According to DFT (PBEsol), a Sb monomer on Al(100) (remark: not checked against measurements) has an Eb of the adatom relative to the free atom (negative = bound) of -3.965 eV.

At the r²SCAN+rVV10 level, a single Pd adatom on Si(100)-(2×1):Cl (1 Cl per Si dimer atom) (remark: this method missed its lab check on metal adatoms; the adatom is metastable, as it's lower once it enters or rearranges the surface) shows an Eb of the adatom relative to the free atom (negative = bound) of -3.930 eV.

According to r²SCAN+rVV10, a single Co adatom on the Cu_0.75Mo_0.25 top layer of Cu(111) (remark: this method missed its lab check on metal adatoms; functionals disagree on its spin; the added element's arrangement is assumed) has an Eb of the adatom relative to the free atom (negative = bound) of -3.447 eV.

According to r²SCAN+rVV10, a lone Al adatom on 3% biaxially compressed Au(111) (remark: this method missed its lab check on metal adatoms) has an Eb of the adatom relative to the free atom (negative = bound) of -3.704 eV.

At the HSE06+D3(BJ)//r²SCAN+rVV10 level, a single Ni adatom on monolayer h-BN under 1.5% of biaxial tension (remark: the same calculation in r2SCAN+rVV10 missed its lab check on metal adatoms) shows an Eb of the adatom relative to the free atom (negative = bound) of -0.251 eV.